Computed values

According to AM05, TiZnIn2 intermetallic in P4/mmm has a computed electronic band gap of 0.0 eV.
At the rev-vdW-DF2 level, Mg3Hf2TiIr3Ga3 in Imm2 (remark: doubtful) shows a CBM effective mass of 1.65 mₑ.
Experiment gives BaTiO3 (perovskite) a band gap of 3.4 eV (thermal gap (electron-hole ionisation enthalpy), extrapolated to 0 K). At the PBEsol level, BaTiO3 in P21/m shows a computed electronic band gap of 3.9 eV.
According to r²SCAN, indium gallium sulfide (InGaS2) in C2/c has an atomic volume of 25 Å^3/atom.
According to PBEsol, barium tin lead oxide (Ba2SnPbO6) in C2/m (uniaxial [100] strain of -2%) has an atomic volume of 15 Å^3/atom.
According to PET-OMAD-S+D3(BJ) (machine-learned potential), lutetium aluminum tungsten oxide (LuAlWO6) in P312 has an elastic stiffness constant C44 of 58.08 GPa, a Hill-averaged Poisson ratio of 0.316, a polycrystalline longitudinal elastic wave velocity vl of 5.056 km s⁻¹, a polycrystalline transverse sound velocity of 2.623 km s⁻¹ and a Debye temperature from elastic constants of 389.8 K.
At the PBEsol level, MoNi4 intermetallic in I4/m (remark: without LO-TO splitting) shows a highest-frequency Γ mode without LO–TO splitting of 264 cm^-1.
According to PBEsol0+SOC, cesium rubidium cadmium phosphide (CsRbCd2P2) in P4mm has a computed smallest direct gap of 1.865 eV, a Hill-averaged shear modulus GH of 16.97 GPa, a Hill Young's modulus EH of 41.74 GPa, an elastic stiffness constant C11 of 70.96 GPa, an elastic stiffness constant C12 of 12.72 GPa and an elastic stiffness constant C13 of 13.85 GPa.
According to r²SCAN, vanadium gallium carbide (V2GaC) in P6_3/mmc has a phonon-limited in-plane resistivity ρab at 300 K of 17.70 μΩ·cm, a phonon contribution to the c-axis resistivity at 300 K of 42.66 μΩ·cm, a λ of 0.324 and an electron mean free path (EMFP) at 300 K of 5.718 nm.
At the HSE06 level, LaTiNO2 in I2_12_12_1 shows a computed smallest direct gap of 2.313 eV.
According to MACE-MPA-0 (machine-learned potential), lanthanum platinum germanide (LaPtGe3) in I4mm (uniaxial [001] strain of +1.5%) has a strain energy of 1.240 meV per atom and a uniaxial stress (+ tensile, − compressive) of 1.292 GPa.
According to r2SCAN+D3(BJ), 2H-tungsten diselenide (shear strain of +4.5% between the [11-20] and [0001] directions) has an average nearest-neighbour interatomic distance of 2.526 angstrom, a minimum first-shell distance around Se of 2.526 angstrom and a first-shell Se bond distance (max.) of 2.530 angstrom.
At the r2SCAN+rVV10 level, potassium metagallate in Pna2_1 (remark: doubtful) shows a mh* (harmonic average over directions) of 3.370 mₑ.
According to PBEsol+D3, CaMgAu2Si in I-4m2 has a heat of formation of -0.6 eV atom⁻¹.
At the AM05 level, ScTiCu4In2 intermetallic in P4/mmm shows an atomic volume of 15 Å^3/atom.
Experiment gives unstrained MnNi3 (ordered fcc, Pm-3m) a band gap of 0 eV (metallic, no gap). At the HSE12s level, L12 MnNi3 in Pm-3m (+1.6% biaxial strain in the (001) plane, other dimensions held) shows a computed electronic band gap of 0.0 eV.